Computed values

* KCl₃ (potassium trichloride) [P4/nmm, tetragonal]: r²SCAN theoretical density 1.77 g/cm3, energy relative to competing phases 43 meV/atom, crystal binding energy relative to isolated atoms 2.34 eV atom⁻¹
* Cs₂LiSiS₄ [C2/m, monoclinic]: r²SCAN theoretical density 2.89 g/cm3, energy relative to competing phases 45 meV/atom, crystal binding energy relative to isolated atoms 3.68 eV atom⁻¹